- hydroxylated α-Al2O3(0001) termination with 15.3 μ-OH/nm², Al atom (in AlHO; bonded to O, and to 3 O of the surface) of the adsorbed product of the step (O)2AlMe* + H2O → (O)2Al(OH)* + CH4 (earlier: AlMe3 monomer binds at O-H and loses Me as CH4, then the grafted group loses Me as CH4 to another O-H), areal coverage of 0.73 per square nanometer: PBEsol ΔSCF on r²SCAN+rVV10 geometries (remark: its lab check passed, but had no case like this; the product may have lower forms) Al 2p3/2 CLS relative to the substrate component 0.35 eV